Calculated properties

According to r2SCAN, Pd$_8$GeAs$_2$ in C2/m has a nearest neighbours (Pd–As) of 2.43 Å and a nearest neighbours (Pd–Ge) of 2.51 Å. At the r²SCAN+rVV10 level, BaSrCdAsP in Cmc2$_1$ shows a hole mass (along a) of 0.30 m_e, a hole mass (along b) of 0.63 m_e and a hole mass (along c) of 1.0 m_e.